## water-solvated [VO(C$_2$H$_3$O$_2$)(OH)$_2$(H$_2$O)] complex, distorted octahedral, singlet, ligand bound by 2 carboxyl O; ligand, in any protonation state: acetate
ωB97M-V/SMD//B3LYP-D4 with no outer waters results
Wiberg bond order from V to the ligand's carboxyl O: 0.34
Wiberg bond order from V to oxo: 2.13
Wiberg bond order from V to hydroxide: 0.94
Wiberg bond order from V to water: 0.13